Task: estimate the DFT-PBEsol result for VO2 [#61].
Answer: net magnetization 0.3 μ_B/atom

Q: What does DFT-HSE06 give for Cu4In3GaO8 [#12]?
A: The computed band gap is 1.8 eV.

Task: estimate the DFT (LDA) result for Ga3N2As [#44] (strained +4.5% in shear between [100] and [010]).
Answer: electronic density of states near the Fermi level (within about 0.2 eV) 0.045 states/eV per atom, E(ε) − E(0) 4.215 meV atom⁻¹ and shear stress 2.118 GPa

Q: What does DFT-r2SCAN give for K4HF3 [#123]?
A: The computed band gap is 4.2 eV.

Task: estimate the DFT-PBEsol result for ScNiP [F-43m].
Answer: hole conductivity effective mass (directional harmonic mean) 0.330 m_e

Task: estimate the DFT-PBEsol result for InAlO3 [#155] (under biaxial strain of +1% in the (0001) plane).
Answer: electron band mass 0.26 m_e

Task: estimate the DFT (LDA) result for ordered Sb2Se1.5Te1.5 [#31].
Answer: computed lowest direct bandgap 0.427 eV

Q: What does DFT-PBE give for MgGeO3 [#12] (in the unit cell of MgSiO3)?
A: The θD from elastic constants is 596.8 K.